[PBE0-D3(BJ)/SMD//B3LYP-D4 with no outer waters and a literature proton hydration energy] 2-electron reduction of [SnF₃(H₂O)₃]⁺ to [SnF₃]⁻ and 3 H₂O in aqueous solution (remark: the same calculation in ωB97M-V/SMD missed its lab check; the method's mean absolute error on like measurements is 0.38 V): standard potential E° vs. SHE = 0.50 V
[ωB97M-V/SMD//B3LYP-D4 with no outer waters and a literature proton hydration energy] aqueous half-reaction [MoOF4(OH)]⁻ + e⁻ ⇌ [MoOF4(OH)]²⁻ (remark: this method missed its lab check; the method's mean absolute error on like measurements is 0.49 V): standard potential E° vs. SHE = 0.52 V
[ωB97M-V/SMD//B3LYP-D4 with no outer waters] aqueous half-reaction [MoOF2(OH)(H2O)2] + H⁺ + e⁻ ⇌ [MoF2(OH)2(H2O)2] (remark: this method missed its lab check; the method's mean absolute error on like measurements is 0.49 V; a structure keeps a stray imaginary mode): standard potential E° vs. SHE = -0.13 V
[r2SCAN-D4/SMD//B3LYP-D4 with no outer waters and a literature proton hydration energy] aqueous half-reaction [RuO2(H2O)4]²⁺ + 2 e⁻ ⇌ [Ru(OH)4(H2O)2] (remark: the same calculation in ωB97M-V/SMD missed its lab check; the method's mean absolute error on like measurements is 0.26 V): standard potential E° vs. SHE = 1.24 V